Calculations on YCr2Si2 [I4/mmm] with TM yield a density of states N(E) averaged over approximately E_F ± 0.2 eV of 0.447 states/eV per atom and a maximum spin magnetic moment on a single atom of 2.248 Bohr magnetons. With r2SCAN, we obtain for 4H-germanium carbide (-4.5% uniaxial strain parallel to [0001]) an effective mass of electrons of 0.33 m_e.